DFT results

Compound  Symmetry  Case  Functional  E_vac − EF [eV]
SrLa3Zn2 intermetallic  #123  (101) surface, film thickness 10.9 Å  PBEsol  3.07